| Formula | Space group | Case | Functional | Result |
|---|---|---|---|---|
| RaSiO3 | P212121 | - | DFT-r2SCAN | ρ 5.88 g/cm^3; E_compound − E_competing phases -10 meV per atom; cohesive energy 6.10 eV per atom |
| Zn4In2As3I5 | Amm2 | - | DFT-HSE06 | assured electron complexity factor (HSE06) 0.9; assured electron DOS mass mde calculated with the HSE06 hybrid functional 0.18 mₑ; smallest vertical energy difference, up to 5 eV, between the electron band and the next band near the conduction band edge in HSE06 0.93 eV; averaged effective mass of the heavier carrier type with the HSE06 hybrid functional 0.61 mₑ |
| Sr2LaAgHf2Zr2O12 | P1 | temperature: 300 | DFT-HSE06 | HSE06 lattice thermal conductivity κ_lat in the c direction at room temperature from the phonon Boltzmann equation 2.24 W/mK |
| MgTlAlGeAs4 | I-4 | - | r2SCAN+rVV10 | formation enthalpy -0.3 eV per atom |
| RbInS2 | C2/c | - | DFT-r2SCAN | high-frequency dielectric constant 4.03 |
| Ba2ZrNbO6(210) surface | Fm-3m | - | DFT-r2SCAN | surface energy σ 1.4 J m-2 |
| Sn5Te4Se | I4/m | - | r2SCAN+rVV10 | total magnetic moment per atom 0.0 μB per atom |
| Bi8TiF6 | P1 | wavelength: 193 | HSE06 with independent particles | optical absorption coefficient at 193 nm (HSE06 bands) 110.62 per μm; electronic dielectric constant ε∞ (HSE06, IPA) 10.84 |